Computed values

compound, system, method, remark, initial-state O 1s core-level shift (CLS) from the mean O binding energy in the defect-free film [eV], initial-state O 1s core-level binding energy shift relative to the same atom in the defect-free structure [eV]
amorphous In-Zn mixed oxide with a molar In-to-Zn ratio of 1:1, "O atom (bonded to 1 In and 3 Zn; 3.39 Å from the defect) at an O vacancy (charge 0; the missing O was bonded to 4 In; nearest metals In at 1.9 Å, In at 2.1 Å, In at 2.2 Å, In at 2.4 Å and Zn at 3.5 Å)", r2SCAN, not checked against measurements; a learned potential made the glass; it may ionize in a larger cell; with the core hole its sign may differ, 0.04, -0.04
amorphous Ga-Zn mixed oxide with a molar Ga-to-Zn ratio of 1:5, "O atom (bonded to 4 Zn; 2.95 Å from the defect) at an O vacancy holding one H (charge -1; as H on metal; the missing O was bonded to 4 Zn; nearest metals Zn at 1.4 Å, Zn at 1.6 Å, Zn at 1.8 Å, Zn at 2.2 Å and Zn at 3.6 Å)", r2SCAN, "not checked against measurements; a learned potential made the glass; metals trap two of the electrons, and in HSE06 such forms are almost never as stable as charge +1; without the cell's charged background, about 0.2 eV higher per unit of positive charge; with the core hole its sign may differ", 0.00, 0.17